DFT results

When an Ag gate electrode on amorphous SiO2 is calculated with DFT-r2SCAN (remark: a learned potential made the glass), the effective work function (EWF) is 3.98 eV, the vacuum work function of the separated metal slab is 4.03 eV and the unrelaxed work of adhesion is 0.238 J m⁻².
When a Sc3Au gate electrode on amorphous Al2O3 is calculated with DFT-r2SCAN (remark: a learned potential made the glass; this method failed a lab check: effective work function on HfO₂), the effective work function (EWF) is 3.46 eV.
We ran DFT-r2SCAN on a Ti3W gate electrode on amorphous Al2O3 (remark: a learned potential made the glass; this method failed a lab check: effective work function on HfO₂) and found that its effective work function (EWF) is 3.69 eV.
When a PtRu gate electrode on amorphous HfSiO4 is calculated with DFT-r2SCAN (remark: a learned potential made the glass; this method failed a lab check: effective work function on HfO₂), the effective work function (EWF) is 5.15 eV.
We ran DFT-r2SCAN on Au3Pt on amorphous HfO2 (remark: a learned potential made the glass; this method failed a lab check: effective work function on HfO₂) and found that its effective work function (EWF) is 4.98 eV.
When CaSb on amorphous SiO2 is calculated with DFT-r2SCAN (remark: a learned potential made the glass), the effective work function (EWF) is 3.37 eV, the vacuum work function of the separated metal slab is 2.69 eV and the unrelaxed work of adhesion is 1.35 J m⁻².
When a BaBi gate electrode on amorphous SiO2 is calculated with DFT-r2SCAN (remark: a learned potential made the glass), the effective work function (EWF) is 3.06 eV, the vacuum work function of the separated metal slab is 2.25 eV and the unrelaxed work of adhesion is 1.36 J m⁻².
When a PtSi3 gate electrode on amorphous ZrO2 is calculated with DFT-r2SCAN (remark: a learned potential made the glass; this method failed a lab check: effective work function on HfO₂), the effective work function (EWF) is 3.88 eV.
We ran DFT-r2SCAN on an Au gate electrode on amorphous Al2O3 (remark: a learned potential made the glass; this method failed a lab check: effective work function on HfO₂) and found that its effective work function (EWF) is 5.20 eV.
When Mg3Al on amorphous HfO2 is calculated with DFT-r2SCAN (remark: a learned potential made the glass; this method failed a lab check: effective work function on HfO₂), the effective work function (EWF) is 3.31 eV.
We ran DFT-r2SCAN on a CoPt gate electrode on amorphous HfSiO4 (remark: a learned potential made the glass; this method failed a lab check: effective work function on HfO₂) and found that its effective work function (EWF) is 4.90 eV.
We ran DFT-r2SCAN on Ba3Be on amorphous HfSiO4 (remark: a learned potential made the glass; this method failed a lab check: effective work function on HfO₂) and found that its effective work function (EWF) is 3.60 eV.
We ran DFT-r2SCAN on a Sr3Si gate electrode on amorphous HfO2 (remark: a learned potential made the glass; this method failed a lab check: effective work function on HfO₂) and found that its effective work function (EWF) is 3.22 eV.
When a Pt3Pd gate electrode on amorphous SiO2 is calculated with DFT-r2SCAN (remark: a learned potential made the glass), the effective work function (EWF) is 5.03 eV, the vacuum work function of the separated metal slab is 5.08 eV and the unrelaxed work of adhesion is 0.467 J m⁻².
We ran DFT-r2SCAN on a Ba3Be gate electrode on amorphous HfO2 (remark: a learned potential made the glass; this method failed a lab check: effective work function on HfO₂) and found that its effective work function (EWF) is 3.32 eV.
When a Ca gate electrode on amorphous HfSiO4 is calculated with DFT-r2SCAN (remark: a learned potential made the glass; this method failed a lab check: effective work function on HfO₂), the effective work function (EWF) is 3.63 eV.
We ran DFT-r2SCAN on an Ir3Zr gate electrode on amorphous Al2O3 (remark: a learned potential made the glass; this method failed a lab check: effective work function on HfO₂) and found that its effective work function (EWF) is 4.34 eV.
We ran DFT-r2SCAN on a Pt gate electrode on amorphous SiO2 (remark: a learned potential made the glass) and found that its effective work function (EWF) is 5.11 eV, its vacuum work function of the separated metal slab is 5.38 eV and its unrelaxed work of adhesion is 0.415 J m⁻².
We ran DFT-r2SCAN on a Ru3Al gate electrode on amorphous HfO2 (remark: a learned potential made the glass; this method failed a lab check: effective work function on HfO₂) and found that its effective work function (EWF) is 4.22 eV.